Formula; Space group; Functional; Remark; Mean electron effective mass [m_e]
Zn4Se3SF4; P1, no. 1; DFT-PBEsol; -; 0.54
LaNaSeTe; R-3m; DFT-r2SCAN; -; 1.64
Ca2HFCl2; P-4m2, no. 115; DFT-HSE06; -; 0.56
Cd2Pb2SSe3; P3m1, no. 156; DFT-r2SCAN; doubtful; 0.60
Ir4Bi4TeSe3; R3; DFT-r2SCAN; -; 0.48
scandium gallium aluminum nitride (Sc3GaAl2N6); P-3m1, no. 164; DFT-r2SCAN; -; 0.43
RbK4CuO2Te; P4/mmm, no. 123; DFT-r2SCAN; doubtful; 0.75
radium gallium hydride (RaGa2H6); R3m, no. 160; r²SCAN+SOC; doubtful; 0.48
Sb3GaSe4Te2; Cm, no. 8; rVV10; -; 0.30
InGaAs2O8; Immm; DFT-PBEsol; -; 0.18
cesium silver osmium oxide (CsAgOsO4); I-4, no. 82; SCAN+rVV10; -; 0.93
MgZnGe2As4; Pc; SG4; -; 0.05
potassium rubidium sodium sulfide (KRbNa2S2); P4mm, no. 99; SOGGA11; -; 0.36
Ga5PSb4; Cm; DFT-HSE06; -; 0.05
sodium lutetium oxide (Na3LuO3); Pm-3m, no. 221; DFT-HSE06; -; 0.41
magnesium zinc mercury oxide (MgZnHgO3); P2/m, no. 10; DFT-r2SCAN; -; 0.36